DFT results

DFT-r2SCAN predicts that Ir4Pt2AlCo5 (No. 139) (remark: doubtful) has a shear sound speed (polycrystalline) of 2.614 km/s and a Debye temperature ΘD from the average sound velocity of 367.8 K. PET-MAD-S 1.6 (machine-learned potential) gives La3AlS6 (No. 146) a shear sound speed (polycrystalline) of 2.373 km/s and a Debye temperature ΘD from the average sound velocity of 269.4 K.